{"compound": "Ba2PdV2O8", "space_group": "C2/m", "method": "r²SCAN", "computed least direct gap [eV]": 2.14, "computed band gap with spin-orbit coupling [eV]": 1.89}